Simulation summary

r²SCAN+rVV10 gives the (100) surface of TaNi5 [C2/m] (no spin) a work function of 4.76 eV. r²SCAN+rVV10 predicts that D03 WTa3 (210) [Fm-3m] has a work function of 4.23 eV. r²SCAN+rVV10 predicts that PdCu2Te6 (101) [P21/c] has a work function of 4.82 eV. r2SCAN gives D019 SnNi3 (11-20) (no spin) a work function of 4.26 eV. r2SCAN predicts that Co2Fe3 (107) [I4/mmm] has a work function of 4.56 eV. r2SCAN predicts that ZnPt5Mn2 (041) [Pbam] has a work function of 5.02 eV. r²SCAN+rVV10 gives the (212) surface of Ag4Zn3Al2 [P-1] a work function of 4.64 eV. r2SCAN predicts that C15 Fe2Hf (100) [Fd-3m] has a work function of 3.85 eV. PBEsol gives the (10-10) surface of Ti4AlC3 [P63/mmc] a work function of 4.02 eV. PBEsol gives ZnCu2Y2 (112) [Immm] a work function of 3.56 eV. r2SCAN gives Pd3Sb (001) [Pmmn] a work function of 4.81 eV. r2SCAN gives CdNi3N (111) [Pm-3m] (no spin) a work function of 4.94 eV. r²SCAN+rVV10 gives Nb4PtCo2Se12 (40-1) [C2/m] (no spin) a work function of 5.29 eV. r2SCAN gives Cu2As (111) [P4/nmm] a work function of 4.92 eV. r2SCAN gives IrAs3 (100) [Im-3] a work function of 5.07 eV. r2SCAN gives B2 OsSi (100) a work function of 4.63 eV. r2SCAN predicts that Ag2Pd6S (111) [Fm-3m] has a work function of 5.15 eV. PBEsol gives AlFe3Si2 (110) [P4/mmm] (no spin) a work function of 4.98 eV. r2SCAN gives the (112) surface of YAgSb2 [P4/nmm] a work function of 4.51 eV. r2SCAN predicts that Hg2AuEu (150) [Cmcm] has a work function of 3.69 eV. r2SCAN gives AgLa2Se (101) [Cmcm] a work function of 2.78 eV. r2SCAN gives TiOF (011) [P21/c] a work function of 3.86 eV. r2SCAN predicts that Sn4Ni3 (510) [C2/m] (no spin) has a work function of 4.47 eV. r2SCAN predicts that the (31-2) surface of Fe3Pd8 [C2/m] has a work function of 4.82 eV.